DFT results

Crystal, Case, Functional, Remark, Result
single Li atom on free-standing monolayer 1H-WSe2 with a single W vacancy, "at its adsorption site for approach from above, sheet supercell of 80 atoms", HSE06+rVV10 on r2SCAN+rVV10 geometries, -, highest occupied level relative to vacuum on the atom side -5.06 eV; E_LUMO vs. vacuum level on the side with the atom -4.32 eV
aqueous cleavage of the B-O bond of B(OH)2-OPO(OH)2 (a cluster model of borophosphosilicate glass) by water (helped by H3PO4), "explicit solvation by 3 further H2O, 1 mol dm⁻³ etchant, by an associative mechanism", ωB97M-V/SMD//B3LYP-D4, "this method missed its lab check; in ωB97M-V/SMD it lies below a neighboring minimum, so is no barrier from that side", G(TS2) − G(separated reactants) for H transfer at 25 °C 2.0 kJ mol⁻¹
otherwise hydrogen-terminated Si(110) surface, "reaction GeCl4(g) → GeCl3* + Cl* (dissociative adsorption) at two top atoms that surface each other across a trough (bare Si and bare Si), periodic surface cell, 1.25 nm²", RPBE//r2SCAN+rVV10, not checked against measurements, reactant adsorption energy (negative if bound) 0.21 eV; product energy referenced to the separated reactants -1.93 eV
aqueous-phase reaction H2O + SiF2(NH2)(N(SiH3)2) → SiF2(OH)(NH2) + SiH3(NHSiH3), "1 M undissociated species in pure water, implicit solvent only", ωB97M-V/C-PCM//B3LYP-D4, checked against only a few measurements, Gibbs free energy of reaction at 25 °C -44.8 kJ mol⁻¹